DFT results

monoclinic Ag2Zn3Ga3 (C2/m, monoclinic) by r²SCAN → interband ε2 (3 eV) 12, interband ε2 (5 eV) 2.5
tetragonal Sc2MoNi9 (P4/mmm, tetragonal) by r²SCAN → energy of formation -0.26 eV per atom
La2Si2I (Imma) by r²SCAN+rVV10 → field gradient Vzz (La) -5.53 ×10²¹ V/m², field gradient's asymmetry (La) 0.05, quadrupole coupling size (La) 27.6 MHz, highest NQR line (La) 5.90 MHz, field gradient Vzz (Si) -2.15 ×10²¹ V/m², field gradient's asymmetry (Si) 0.89
V5W4Fe (P4/mmm) by r²SCAN → shear modulus 82.1 GPa, Young's modulus 220 GPa, Poisson ratio 0.34, density 12.3 g/cm³, hydrostatic bulk modulus 227 GPa, universal anisotropy index 0.41
KAg2IrBr8 (P-1) by r²SCAN+rVV10 → plasma frequency 1.10 eV, rms Fermi velocity 1.84 ×10⁵ m/s, resistivity times mean free path 78.4 ×10⁻¹⁶ Ω m², lowest plasma frequency 0.56 eV, highest plasma frequency 1.50 eV, resistivity times mean free path along best axis 44.9 ×10⁻¹⁶ Ω m²
monoclinic barium iridate (BaIrO3) (C2/c, monoclinic) by r²SCAN → permittivity at 633 nm (ε1) 5.6, permittivity at 633 nm (ε2) 3.1
orthorhombic TiFe14Ge (Cmmm, orthorhombic) by r²SCAN → electrons per atom (filled shells, Ge 4p) 3.4, band centre from the Fermi level (filled shells, Ge 4p) -4.39 eV
tetragonal AgAuAl2Te4 (I-4, tetragonal) by r²SCAN+rVV10 → bulk over shear modulus 2.93, longitudinal sound speed 3.62 km/s, transverse sound speed 1.75 km/s, mean sound speed 1.97 km/s, Debye temperature 189 K, minimum lattice thermal conductivity 0.41 W/(m K)
monoclinic Tl3BiPu2Te6 (C2/m, monoclinic) by r²SCAN+rVV10 → energy of formation -0.81 eV per atom
cubic FeIrP (F-43m, cubic) by r²SCAN → states at the Fermi level 0.56 per eV per atom
orthorhombic Ti6Mn5Au (Immm, orthorhombic) by r²SCAN → electrons per atom (filled shells, Ti 3d) 2.9, band centre from the Fermi level (filled shells, Ti 3d) -1.72 eV, electrons per atom (filled shells, Mn 3d) 5.8, band centre from the Fermi level (filled shells, Mn 3d) -2.19 eV, electrons per atom (filled shells, Au 5d) 9.5, band centre from the Fermi level (filled shells, Au 5d) -5.82 eV
orthorhombic indium(III) sulfide (In2S3) (Cmc21, orthorhombic) by GW (G0W0 from r²SCAN) → computed least direct gap 2.53 eV, quasiparticle weight at valence top 0.76, quasiparticle weight at conduction bottom 0.80, computed band gap with spin-orbit coupling 2.41 eV, computed least direct gap with spin-orbit coupling 2.52 eV [experimental value: In2S3 (β, I41/amd): smallest direct gap = 2.03 eV (300 K, optical), band gap = 2.0 eV]
monoclinic CsTiP2S8 (Cc, monoclinic) by r²SCAN+rVV10 shifted to the HSE06 gap → refractive index at 589 nm (along b) 2.42, refractive index at 589 nm (along c) 2.49, refractive index at 589 nm (perpendicular to the bc plane) 2.58
rhombohedral NiCu3 (R-3m, rhombohedral) by r²SCAN → mean Bader charge (Ni) -0.05 e, mean Bader charge (Cu) 0.02 e
NiRh3Zn2 (Cmmm) by r²SCAN → mean Bader basin volume (Ni) 10.3 Å³, mean Bader basin volume (Rh) 15.7 Å³, mean Bader basin volume (Zn) 10.4 Å³
LaScAl (P4/nmm) by r²SCAN → states at the Fermi level per eV per atom of its element (La 5d) 1.08, states at the Fermi level per eV per atom of its element (La 4f) 0.12, states at the Fermi level per eV per atom of its element (Sc 3d) 0.46, states at the Fermi level per eV per atom of its element (Al 3p) 0.30
tetragonal Zr3NbCu2 (P4/mmm, tetragonal) by r²SCAN → log moment slope with log volume 0.85, hydrostatic bulk modulus 120 GPa
rhombohedral Ta2VC2 (R-3m, rhombohedral) by r²SCAN → energy of formation -0.62 eV per atom
hexagonal ordered LaCuSn0.5Ge0.5 (P-6m2, hexagonal) by r²SCAN → shear modulus 43.0 GPa, Young's modulus 109 GPa, Poisson ratio 0.26, density 6.98 g/cm³, hydrostatic bulk modulus 74.3 GPa, universal anisotropy index 0.27
tetragonal Ir2ZnGe (P4/mmm, tetragonal) by r²SCAN → mean Bader charge (Ir) -0.68 e, mean Bader charge (Zn) 0.62 e, mean Bader charge (Ge) 0.74 e
KPb2P5O15 (Pc) by r²SCAN → mean Bader basin volume (K) 20.2 Å³, mean Bader basin volume (Pb) 22.1 Å³, mean Bader basin volume (P) 2.9 Å³, mean Bader basin volume (O) 16.2 Å³
monoclinic Ag2Rh3O8 (C2/m, monoclinic) by HSE06 → computed least direct gap 0.16 eV
Ba3AgIn2 (Cmmm) by r²SCAN → plasma frequency 3.50 eV, rms Fermi velocity 5.91 ×10⁵ m/s, resistivity times mean free path 24.4 ×10⁻¹⁶ Ω m², lowest plasma frequency 2.55 eV, highest plasma frequency 4.16 eV, resistivity times mean free path along best axis 16.8 ×10⁻¹⁶ Ω m²
tetragonal LaAgAuAl2 (I-4m2, tetragonal) by r²SCAN → shear modulus 34.6 GPa, Young's modulus 91.9 GPa, Poisson ratio 0.33, density 7.78 g/cm³, hydrostatic bulk modulus 89.3 GPa, universal anisotropy index 0.31